[r2SCAN] Gd3Ni2Hg2 [Cmmm]: ⟨q_Bader⟩(Gd) = 1.44 e, ⟨q_Bader⟩(Ni) = -0.90 e, ⟨q_Bader⟩(Hg) = -1.27 e
[r2SCAN+rVV10] BaCa₂PbI₈ [P2/m, No. 10]: ⟨q_Bader⟩(Ba) = 1.51 e, ⟨q_Bader⟩(Ca) = 1.54 e, ⟨q_Bader⟩(Pb) = 1.05 e, ⟨q_Bader⟩(I) = -0.70 e
[r2SCAN] BaTiO₃ [P2₁/m, No. 11]: ⟨q_Bader⟩(Ba) = 1.63 e, ⟨q_Bader⟩(Ti) = 2.22 e, ⟨q_Bader⟩(O) = -1.28 e
[r2SCAN+U] MgFe₂O₄ [Fd3̄m, No. 227]: ⟨q_Bader⟩(Mg) = 1.75 e, ⟨q_Bader⟩(Fe) = 1.92 e, ⟨q_Bader⟩(O) = -1.40 e
[r2SCAN] YNiSb₂ [P4/nmm, No. 129]: ⟨q_Bader⟩(Y) = 1.69 e, ⟨q_Bader⟩(Ni) = -0.40 e, ⟨q_Bader⟩(Sb) = -0.64 e
[r2SCAN] Y₃AgIn [Cmcm, No. 63]: ⟨q_Bader⟩(Y) = 1.23 e, ⟨q_Bader⟩(Ag) = -1.53 e, ⟨q_Bader⟩(In) = -1.90 e
[r2SCAN+rVV10] Ba₂ZnSi₂S₇ [C2/c, No. 15]: ⟨q_Bader⟩(Ba) = 1.55 e, ⟨q_Bader⟩(Zn) = 0.98 e, ⟨q_Bader⟩(Si) = 2.69 e, ⟨q_Bader⟩(S) = -1.35 e
[r2SCAN+rVV10] FrSn₂Cl₅ [I4/mcm, No. 140]: ⟨q_Bader⟩(Fr) = 0.89 e, ⟨q_Bader⟩(Sn) = 1.32 e, ⟨q_Bader⟩(Cl) = -0.71 e
[r2SCAN] WRuIr₂ [Cmcm, No. 63]: ⟨q_Bader⟩(W) = 1.23 e, ⟨q_Bader⟩(Ru) = -0.02 e, ⟨q_Bader⟩(Ir) = -0.60 e
[r2SCAN+rVV10] C₁₃H₁₄Cl₂N₄OZn [P2/c, No. 13]: ⟨q_Bader⟩(Zn) = 1.20 e, ⟨q_Bader⟩(C) = 0.37 e, ⟨q_Bader⟩(O) = -1.30 e, ⟨q_Bader⟩(N) = -1.34 e, ⟨q_Bader⟩(H) = 0.14 e, ⟨q_Bader⟩(Cl) = -0.68 e
[r2SCAN] Y2MgRh5Si2 [P4/mbm]: ⟨q_Bader⟩(Y) = 1.73 e, ⟨q_Bader⟩(Mg) = 1.56 e, ⟨q_Bader⟩(Rh) = -1.27 e, ⟨q_Bader⟩(Si) = 0.66 e
[r2SCAN] Ca₃Pd₃TlPb₂ [Amm2, No. 38]: ⟨q_Bader⟩(Ca) = 1.38 e, ⟨q_Bader⟩(Pd) = -1.02 e, ⟨q_Bader⟩(Tl) = -0.40 e, ⟨q_Bader⟩(Pb) = -0.34 e
[r2SCAN] CuNiZrTe₃ [C2/m, No. 12]: ⟨q_Bader⟩(Cu) = 0.10 e, ⟨q_Bader⟩(Ni) = 0.03 e, ⟨q_Bader⟩(Zr) = 1.70 e, ⟨q_Bader⟩(Te) = -0.61 e
[r2SCAN] TaFe₃ [R3m, No. 160]: ⟨q_Bader⟩(Ta) = 0.92 e, ⟨q_Bader⟩(Fe) = -0.31 e
[r2SCAN+rVV10] CsK3H4 [I4/mmm]: ⟨q_Bader⟩(Cs) = 0.73 e, ⟨q_Bader⟩(K) = 0.79 e, ⟨q_Bader⟩(H) = -0.78 e
[r2SCAN+rVV10] C₆H₁₄CuN₂O₆ [P2₁, No. 4]: ⟨q_Bader⟩(N) = -1.23 e, ⟨q_Bader⟩(H) = 0.31 e, ⟨q_Bader⟩(Cu) = 1.15 e, ⟨q_Bader⟩(C) = 0.73 e, ⟨q_Bader⟩(O) = -1.24 e